formula & space group & functional & crystallographic density Dx [g/cm3] & average nearest-neighbor distance [angstrom] & lattice parameter along the a axis [angstrom] & lattice parameter b [angstrom] & cell length c [angstrom] & lattice parameter β (conventional cell) [degrees] \\
\hline
ordered NbWSe2.5Te1.5 & Pm & r2SCAN+D3(BJ) & 7.943 & 2.609 & 6.003 & 3.465 & 13.38 & 90.20 \\